Calculated properties

Crystal  Symmetry  System  Functional  Remark  VBM depth below vacuum [eV]
Sc2TiSiO7  Cm  (010) surface, 8.6 Å film  DFT (LDA)  -  6.68
ScSbSe$_2$Te  R3m  two-dimensional crystal, 1-layer-thick film  DFT (LDA)  doubtful  6.14